Y2Zn16In (R3m, rhombohedral) by r²SCAN → resistivity times mean free path along worst axis 22.5 ×10⁻¹⁶ Ω m²
SrGaAl3 (I4mm, tetragonal) by r²SCAN → states at the Fermi level per eV per atom of its element (Sr 4d) 0.22, states at the Fermi level per eV per atom of its element (Ga 4s) 0.063, states at the Fermi level per eV per atom of its element (Ga 4p) 0.21, states at the Fermi level per eV per atom of its element (Al 3p) 0.18